crystal  space group  system  functional  remark  result
CdZn4Te4S  I-4, no. 82  -  r²SCAN  -  E_form -0.62 eV/atom
Sc6S2Se2Te5  C2/m, no. 12  -  r²SCAN+D3(BJ)  -  crystallographic density D_x 4.616 g/cm3; average nearest-neighbor distance 2.684 angstrom; unit-cell parameter a 20.56 angstrom; cell length b 3.961 angstrom; c-axis length 10.31 angstrom; lattice parameter β (conventional cell) 104.5 deg
Rb2PdCuF6  Fm-3m, no. 225  -  SevenNet-l3i5 (machine-learned potential)  -  E_form -2.02 eV/atom
NaAlSe2  R-3m, no. 166  -  PBEsol  -  isotropically averaged refractive index n(λ → ∞) 2.554; birefringence (n_e − n_o) -0.349
BeCd3Te4  I-42m, no. 121  -  AM05  -  computed minimum direct band gap 1.129 eV
BaSn2Te3  C2/c, no. 15  -  PBEsol  -  average volume per atom 37.7 Å^3/atom
Li2MgHgF6  R3, no. 146  -  r²SCAN+SOC  -  average volume per atom 11.1 Å^3/atom
Ca2In2O5  I-42m, no. 121  -  LDA  -  average electron effective mass 0.30 m0
Mg3Zn2Se2Te3  R3m, no. 160  +1% equibiaxial strain in (10-10)  BLYP  -  computed band gap E_g 0.70 eV
La3RuSb  Pm-3m, no. 221  -  MACE-MPA-0 (machine-learned potential)  -  G_Hill 22.45 GPa; VRH-averaged elastic modulus E 58.94 GPa; Poisson's ratio from the Hill-averaged bulk and shear moduli 0.313; longitudinal sound speed in the polycrystalline material 3.518 km/s; polycrystalline transverse sound velocity 1.837 km/s; Θ_D (elastic) 192.9 K
IrPt  R-3m, no. 166  same cell size and shape as IrRh  r²SCAN  -  ρ_0λ within the basal plane 4.307 10⁻¹⁶ Ω m²; ρ × λ parallel to the c axis 3.824 10⁻¹⁶ Ω m²
Ce2N2Se  P-3m1  -1% biaxial strain in the (0001) plane  r²SCAN  without LO-TO splitting  maximum zone-center phonon frequency (no LO-TO splitting) 459 cm^-1